Simulation summary

formula; space group; functional; net magnetization [μB per atom]
NiMn2I2; P-3m1; r²SCAN+rVV10; 0.0
RbCoO₂; Pca2₁, orthorhombic; PBE+U; 0.0
Tl₃GdO₄; R-3m, rhombohedral; DFT (r2SCAN); 0.0
CaNpNi₈B₂; P6/mmm, hexagonal; DFT (r2SCAN); 0.0
ScTiFe₄; P-3m1, trigonal; DFT (PBE); 0.9
Sr3V2O8; R-3m; DFT (r2SCAN); 0.0
RbYCl₄; P-1, triclinic; r²SCAN0; 0.0
Rb₃Ba; R-3m, rhombohedral; DFT (r2SCAN); 0.0
LiMnGe; F-43m, cubic; DFT (r2SCAN); 1.3
PoI4; C2/c; r²SCAN+rVV10; 0.0
KPd2Sb2; I4/mmm; DFT (r2SCAN); 0.0
TiTeBr; Pm; DFT (r2SCAN); 0.3
Hg₃S₂I₂; I2₁3, cubic; HSE06+D3; 0.0
MgMn₇O₈; P-42m, tetragonal; r²SCAN+U; 0.3
ZrV2O7; R-3; DFT (r2SCAN); 0.0
B₈O₁₁Cl₂; Cmc2₁, orthorhombic; DFT (r2SCAN); 0.0